Computed values

According to rev-vdW-DF2, N absorbed interstitially just under the Al-terminated (001) surface of CuAl₂ (θ phase) (adsorbate density 5.5 N nm⁻² (4/cell), lowest-energy position of the weakest-bound atom for depths from 2.15 to 5 Å, remaining adsorbates on the surface) has a height of N above the clean surface's top atoms of -3.46 Å, a distance from N to the nearest Al of 1.89 Å, a distance from N to the nearest other N of the layer of 4.51 Å and a Bader charge of N of -2.36 e.
According to rev-vdW-DF2, the transition-state structure for N diffusing into TiSi(210) (Si/Ti termination) (axes b < c < a, the most weakly bound atom of an adsorbed layer of 10.3 N atoms/nm² (10 per cell), with the others left on the surface, between its most stable site up to 2.15 Å deep and that 2.15 to 4.3 Å deep) (remark: the layer reconstructs the surface, and other reconstructions may be lower) has a height of N above the clean surface's top atoms of -3.69 Å, a distance from N to the nearest Si of 1.72 Å, a distance from N to the nearest Ti of 1.92 Å, a distance from N to the nearest other N of the layer of 4.68 Å and a Bader charge of N of -1.81 e.